Computed values

MgZn2SeTe2 (Imm2, orthorhombic) by PBEsol => formation enthalpy -0.64 eV/atom
LaBr2Cl (Cmcm) by LDA => formation enthalpy -2.49 eV/atom
lutetium arsenate (I41/a, tetragonal) by vdW-DF2 => formation enthalpy -2.53 eV/atom
Li2AgBiF6 (R3) by optB88-vdW (remark: doubtful: it includes the strain energy of another functional's geometry) => formation enthalpy -2.51 eV/atom
SrCuAgSiSSe3 (P1, triclinic) by MACE-MPA-0 (machine-learned potential) => formation enthalpy -0.78 eV/atom
NbSn3S8 (P-3m1) by optPBE-vdW => formation enthalpy -0.62 eV/atom
Ga3AlSb3As (Pm) by PET-OMat-S (machine-learned potential) => formation enthalpy -0.17 eV/atom
In2GaAlN4 (indium gallium aluminum nitride) (R3m, rhombohedral) by WC (remark: doubtful: it includes the strain energy of another functional's geometry) => formation enthalpy -0.58 eV/atom
Li2CdSnTeSe3 (Cm, monoclinic) by HSE06 => formation enthalpy -0.85 eV/atom
La2PtGa3 intermetallic (Imm2, orthorhombic) by BLYP (remark: doubtful: it includes the strain energy of another functional's geometry) => formation enthalpy -0.81 eV/atom
InGa2Al3Sb6 (P3m1) by r²SCAN+SOC => formation enthalpy -0.23 eV/atom
Ti4ZnC2Sb (P-6m2, hexagonal) by r2SCAN => formation enthalpy -0.72 eV/atom